- SnMgP2O8 (C2/m), As at the P position, site fraction 1/6: HSE06 unit-cell edge length a 7.993 Å, length of lattice vector b 5.298 Å, c 6.631 Å, mean dopant–neighbour distance over the 4 closest atoms 1.677 Å, relative change in volume per atom 1.405 %
- Ga6N5Sb (Pm), neutral N vacancy (site 5 of 5), 24-atom cell: r2SCAN+SOC DOS near EF (about ±0.4 eV) 0.084 states/eV per atom